First-principles data

| compound | symmetry | system | theory | remark | specific surface energy [J m-2] |
|---|---|---|---|---|---|
| Mg4AgGa5 | P4/mmm | (101) surface, 8.9 Å film | DFT-LDA | doubtful: it includes the strain energy of another functional's geometry | 0.9 |
| trigonal AuPd2InSn2 | P-3m1, no. 164 | (11-20) facet, thickness t = 6.8 Å | DFT (PBEsol) | - | 0.7 |
| tetragonal Pt2Ni | I4/mmm, no. 139 | (001) facet, thickness t = 11.0 Å | HSEsol | doubtful: it includes the strain energy of another functional's geometry | 2.0 |
| tetragonal ZrBi | P4/nmm, no. 129 | (001) facet, thickness t = 12.5 Å | rMS-RPBEl | doubtful: it includes the strain energy of another functional's geometry | 0.2 |